DFT results

At the B2GP-PLYP-D3(BJ)//ωB97X-D3(BJ) level, the dipolar dissociation (DD) channel e⁻ + SeH(SH) → [SH]⁻ + [SeH]⁺ + e⁻ (gas phase) (remark: not checked against measurements) shows a thermochemical onset at 0 K of 9.81 eV.
According to B2GP-PLYP-D3(BJ)//ωB97X-D3(BJ), the gas-phase dissociative ionization e⁻ + W(CO)4(NCMe) → W(CO)4 + MeCN⁺ + 2 e⁻ (NCMe: acetonitrile) (remark: not checked against measurements) has a thermochemical onset at 0 K of 13.79 eV.
According to B2GP-PLYP-D3(BJ)//ωB97X-D3(BJ), OH⁻ formation via La atom loss upon electron attachment to gas-phase La(OH) (remark: not checked against measurements; spin-contaminated; an atom's spin-orbit lowering may be too small) has a thermochemical onset at 0 K of 3.67 eV.
At the PBE0-D3(BJ)//ωB97X-D3(BJ) level, the gas-phase ion-pair formation e⁻ + Ge(OH)(hfac) → Ge(hfac)⁺ + OH⁻ + e⁻ (hfac: hexafluoroacetylacetonato) (remark: not checked against measurements) shows a thermochemical onset at 0 K of 9.22 eV.
According to ωB97M-V//ωB97X-D3(BJ), the gas-phase ion-pair formation e⁻ + ZnMe(OEt) → Zn(OEt)⁻ + CH3⁺ + e⁻ (remark: not checked against measurements) has a thermochemical onset at 0 K of 11.27 eV.
According to ωB97M-V//ωB97X-D3(BJ), the gas-phase dissociative ionization e⁻ + Hf(NH2)3(NMe2) → Hf(NH2)3 + NMe2⁺ + 2 e⁻ (remark: not checked against measurements; a ground state's spin is unsure; the ion is taken intact, though it has a lower isomer) has a thermochemical onset at 0 K of 12.89 eV.
At the B2GP-PLYP-D3(BJ)//ωB97X-D3(BJ) level, the gas-phase dissociative ionization e⁻ + AsEt → As + C2H5⁺ + 2 e⁻ (remark: not checked against measurements) shows a thermochemical onset at 0 K of 10.29 eV.
At the r2SCAN-D4//ωB97X-D3(BJ) level, the gas-phase dissociative ionization e⁻ + MoO2Br2 → MoO2Br⁺ + Br + 2 e⁻ (remark: not checked against measurements) shows a thermochemical onset at 0 K of 12.87 eV.
At the B2GP-PLYP-D3(BJ)//ωB97X-D3(BJ) level, the gas-phase dissociative ionization e⁻ + BH2Ph → BH2 + Ph⁺ + 2 e⁻ (remark: not checked against measurements) shows a thermochemical onset at 0 K of 13.29 eV.
At the CCSD(T)//ωB97X-D3(BJ) level, the WHF<sub>2</sub> + F⁻ channel of DEA to gaseous WHF<sub>3</sub> (remark: not checked against measurements; a ground state's spin is unsure) shows a thermochemical onset at 0 K of 2.18 eV.
At the ωB97M-V//ωB97X-D3(BJ) level, the gas-phase ion-pair formation e⁻ + Si(iPr)F3 → SiF3⁻ + iPr⁺ + e⁻ (remark: not checked against measurements) shows a thermochemical onset at 0 K of 8.76 eV.
At the ωB97M-V//ωB97X-D3(BJ) level, the gas-phase dissociative ionization e⁻ + RhCp(cod) → Rh(cod) + Cp⁺ + 2 e⁻ (cod: 1,5-cyclooctadiene) (remark: not checked against measurements) shows a thermochemical onset at 0 K of 12.25 eV.